First-principles data

TlSe-type In0.5Ga0.5Se by r2SCAN+SOC (remark: doubtful: it includes the strain energy of another functional's geometry) → ΔH_f -0.63 eV per atom
monoclinic barium gold arsenide BaAu4As2 [No. 12], (100) surface plane, 4.0 Å thin film by hybrid DFT (HSE06) (remark: doubtful: it includes the strain energy of another functional's geometry) → surface energy 0.56 J/m^2
triclinic ordered PtSe0.25S1.25Te0.5 [No. 1] by r2SCAN+D3(BJ) → average DOS within approximately ±0.4 eV of the Fermi level 0.201 states/eV per atom, energy relative to the composition-weighted average of Pt2Se3Te and Pt2S3Te in their Cm forms 4.593 meV/atom
tetragonal Hf-Zr-Zn compound HfZr2Zn3 [No. 123], neutral O interstitial, supercell size: 24 atoms by DFT (PBEsol) → average DOS within approximately ±0.4 eV of the Fermi level 0.475 states/eV per atom
orthorhombic radium silver tin sulfide RaAg2SnS4 [No. 23] by PET-MAD-S 1.6 (machine-learned potential) → ΔH_f -0.93 eV per atom
monoclinic lithium chromium bromide LiCrBr4 [No. 10], ultrathin sheet, 3-layer-thick film by hybrid DFT (HSE06) → calculated band gap 2.34 eV
cubic BaFeO3 [No. 221], Ni-for-Fe substitution, site fraction 1/7 by hybrid DFT (HSE06) (remark: doubtful: the cells may differ in a second way, such as a distortion that only some of them made, so their differences needn't come from the stated change) → average DOS within approximately ±0.4 eV of the Fermi level 0.072 states/eV per atom, spin polarization near E_F 97.76 %, largest atomic spin magnetic moment 3.313 μB
tetragonal francium rubidium tantalum telluride FrRb2TaTe4 [No. 121] by DFT (PBEsol) → direction-averaged hole mass m_h (harmonic mean) 0.809 m_0, C11 25.74 GPa, C12 4.25 GPa, C13 3.99 GPa, C33 26.73 GPa